According to r2SCAN meta-GGA, Y₃Pt₂In₃ (P6̄2m) has a bulk elastic modulus of 88 GPa. According to r2SCAN meta-GGA, CaPt₅As (P4/mmm) has a bulk elastic modulus of 177 GPa. According to r2SCAN meta-GGA, LiMgAg₃ (P4/mmm) has a bulk elastic modulus of 63 GPa. According to r2SCAN+rVV10, PrPt₅ (P6/mmm) has a bulk elastic modulus of 208 GPa. At the DFT (PBEsol) level, ordered Ba₁.₅Ca₀.₅Zn (P4mm) shows a bulk elastic modulus of 18 GPa. At the r2SCAN meta-GGA level, ordered ZnSe₀.₇₅S₀.₂₅ (P4̄3m) shows a bulk elastic modulus of 68 GPa. At the r2SCAN meta-GGA level, Y₄Ga₃Si (Pmm2) shows a bulk elastic modulus of 77 GPa. At the r2SCAN+rVV10 level, Sc₂MgO (P6₃/mmc) shows a bulk elastic modulus of 84 GPa. At the r2SCAN+rVV10 level, SrSn₃Se₄ (Pm) shows a bulk elastic modulus of 33 GPa. According to r2SCAN meta-GGA, Zr₃RhN (Cmcm) has a bulk elastic modulus of 171 GPa. According to r2SCAN meta-GGA, Y2MgIr2 (P4/mbm) has a bulk elastic modulus of 104 GPa. At the r2SCAN meta-GGA level, ZnMnSn₂O₆ (R3) shows a bulk elastic modulus of 163 GPa. According to r2SCAN meta-GGA, La₄NiSi₅O₁₈ (Pm) has a bulk elastic modulus of 57 GPa. According to r2SCAN+U, Sc₃MoO₆ (R3̄) has a bulk elastic modulus of 185 GPa. According to r2SCAN+U, HfV3O9 (P21/c) has a bulk elastic modulus of 62 GPa. At the r2SCAN meta-GGA level, AlSiTe₃ (P3̄1m) shows a bulk elastic modulus of 21 GPa. At the r2SCAN+rVV10 level, HfTi₄N₄ (C2/m) shows a bulk elastic modulus of 239 GPa. According to r2SCAN meta-GGA, Bi3Ta12WO36 (P1) has a bulk elastic modulus of 95 GPa. At the r2SCAN meta-GGA level, SrNi₃ (P6₃/mmc) shows a bulk elastic modulus of 78 GPa. According to r2SCAN meta-GGA, K2PtTe2 (Immm) has a bulk elastic modulus of 26 GPa. According to r2SCAN meta-GGA, Rb₂In₃ (I4/mmm) has a bulk elastic modulus of 19 GPa. According to r2SCAN meta-GGA, ordered FeGa₀.₂Al₀.₈ (P4/mmm) has a bulk elastic modulus of 141 GPa. According to r2SCAN meta-GGA, α-AgVO₃ has a bulk elastic modulus of 41 GPa. According to r2SCAN+rVV10, Au2TlSb2 (C2/m) has a bulk elastic modulus of 55 GPa. At the r2SCAN meta-GGA level, Zr₅₄Os₁₇ (Immm) shows a bulk elastic modulus of 135 GPa. At the r2SCAN meta-GGA level, YPt₂Si (Pnma) shows a bulk elastic modulus of 157 GPa. According to r2SCAN+rVV10, LiPr₂(CN₂)₂F₃ (C2/c) has a bulk elastic modulus of 108 GPa. According to r2SCAN meta-GGA, Ta₃Ni₂ (I4/mmm) has a bulk elastic modulus of 217 GPa. At the r2SCAN meta-GGA level, HfZn (Cmcm) shows a bulk elastic modulus of 121 GPa. According to r2SCAN meta-GGA, Fe₆Ga₂Al (P3̄m1) has a bulk elastic modulus of 145 GPa. At the r2SCAN+rVV10 level, SrPbSe₂ (P4/mmm) shows a bulk elastic modulus of 50 GPa. According to r2SCAN+rVV10, Zn5TeS4 (R3m) has a bulk elastic modulus of 73 GPa.